N12 gives YLaCa4Se6 (#12) an electronic density of states near the Fermi level (within about 0.4 eV) of 0.376 states/eV per atom and an alloy formation enthalpy from the P-3m1 parent compounds Ca2LaSe3 and Ca2YSe3 of 3.823 meV per atom.
r²SCAN+rVV10 predicts that SnNbSc (#129) has an electronic density of states near the Fermi level (within about 0.4 eV) of 0.761 states/eV per atom.
HISS gives RuNiPd8V2 (#12) an electronic density of states near the Fermi level (within about 0.4 eV) of 0.610 states/eV per atom.
r²SCAN gives Ag2PdLiZr8 (#139) (sheared by +1.5% between the [100] and [001] axes) an electronic density of states near the Fermi level (within about 0.4 eV) of 0.673 states/eV per atom, an elastic strain energy of 0.846 meV per atom and a shearing stress (τ) of 0.881 GPa.
r²SCAN+SOC gives PbIr (#194) an electronic density of states near the Fermi level (within about 0.4 eV) of 0.619 states/eV per atom.
HSE12s predicts that SrZn2Bi2 (C2/m) has an electronic density of states near the Fermi level (within about 0.4 eV) of 0.054 states/eV per atom.
HISS+SOC predicts that ordered TiW0.5Mo0.5SSe3 (#25) ((010) plane strained biaxially by +2%, remaining dimensions unchanged) has an electronic density of states near the Fermi level (within about 0.4 eV) of 0.233 states/eV per atom.
r²SCAN gives Pt5PdGe3 (#38) an electronic density of states near the Fermi level (within about 0.4 eV) of 0.224 states/eV per atom and a highest Γ-point phonon frequency of the simulation cell of 252.5 cm-1.